| Formula | Symmetry | System | Functional | Remark | Surface energy [J/m²] |
|---|---|---|---|---|---|
| HfNi₃Ge₂(401̄) | C2/m | - | DFT-r2SCAN | - | 1.8 |
| Ru₂B₃(101̄1) | P6₃/mmc | - | DFT-r2SCAN | - | 2.9 |
| Mg₃HfCu₈(101̄1) | R3m | - | DFT-r2SCAN | - | 1.5 |
| Ti₈CN₂(010) | C2/m | - | DFT-r2SCAN | - | 2.3 |
| TaRu₂(111) | Pnma | - | DFT-r2SCAN | - | 3.0 |
| Na3BrCl2 | P-3m1 | (10-12) surface | DFT-r2SCAN | - | 0.2 |
| gallium(III) sulfide(112̄6) | R3̄m | - | r2SCAN+D4 | perhaps lowered by a distortion | 0.3 |
| ScAl₂CON(101̄1) | P6₃mc | - | DFT-r2SCAN | may be polar | 2.4 |
| Ag₂CdGeTe₃Se(101) | P1 | - | DFT-r2SCAN | - | 0.3 |
| Sc₅S₆(101̄) | C2/m | - | DFT-r2SCAN | - | 0.6 |
| Dy3SiS2 | Immm | (105) surface | DFT-r2SCAN | - | 0.9 |
| CuSbTe | C2/m | (201) surface | r2SCAN+rVV10 | - | 0.3 |
| HoCo₄Ni(101̄0) | P6̄m2 | - | DFT-r2SCAN | - | 2.0 |
| antiperovskite Sc₃SnC(310) | - | - | DFT-PBEsol | - | 1.8 |
| Cu2Mo3Se4 | P-1 | (1-10) surface | DFT-r2SCAN | - | 0.3 |
| Zr₃AlN(001) | Cmcm | - | r2SCAN+rVV10 | - | 2.2 |